GaAs [F-43m], Lomer edge dislocation, Burgers vector 1/2⟨110⟩, line along ⟨110⟩, glide plane (001), core structure: 5/7 ring, dipole array with cores 20 Å apart | DFT (r2SCAN) (remark: not checked against measurements; the crystal between the cell's cores is strongly sheared) | core energy (core radius b, mean of the As and Ga cores): 0.234 eV/Å | line energy (core and elastic parts, mean of the As and Ga cores): 1.047 eV/Å | prelogarithmic elastic factor: 0.529 eV/Å | excess volume per unit length (mean of the As and Ga cores): 3.5 Å³/Å
BP (boron phosphide) [F-43m], 90-degree Shockley partial, Burgers vector 1/6⟨112⟩, line along ⟨110⟩, glide plane (111), core structure: glide set, with the single-period reconstruction, dipole array with cores 16 Å apart | DFT (r2SCAN) (remark: not checked against measurements; the cell has little or no gap, so it may not be converged) | core energy (core radius b, mean of the B and P cores): 0.430 eV/Å | line energy (core, elastic and stacking fault parts, mean of the B and P cores): 1.165 eV/Å
AlP [F-43m], 90° Shockley partial, Burgers vector 1/6⟨112⟩, line along ⟨110⟩, glide plane (111), core structure: glide set, with the single-period reconstruction, dipole array with cores 19 Å apart | DFT (r2SCAN) (remark: not checked against measurements; the cell has little or no gap, so it may not be converged) | core energy (core radius b, mean of the Al and P cores): 0.365 eV/Å | line energy (core, elastic and stacking fault parts, mean of the Al and P cores): 0.734 eV/Å
AlN [P63mc], threading screw (c-type) dislocation, Burgers vector [0001], line along [0001], lowest core structure found, dipole array with cores 19 Å apart | DFT (r2SCAN) (remark: not checked against measurements) | core energy (core radius b): 3.321 eV/Å | line energy (core and elastic parts): 4.407 eV/Å | prelogarithmic elastic factor: 1.522 eV/Å | excess volume per unit length: 0.6 Å³/Å
ZnO (zinc(II) oxide) [P63mc], (0001) Shockley partial with b = 1/3⟨1-100⟩ and 30° character, Burgers vector 1/3⟨1-100⟩, line along ⟨11-20⟩, glide plane (0001), core structure: glide set, unreconstructed, dipole array with cores 15 Å apart | DFT (r2SCAN) (remark: not checked against measurements) | core energy (core radius b, mean of the O and Zn cores): 0.228 eV/Å | line energy (core, elastic and stacking fault parts, mean of the O and Zn cores): 0.402 eV/Å | prelogarithmic elastic factor: 0.082 eV/Å | excess volume per unit length (mean of the O and Zn cores): 0.8 Å³/Å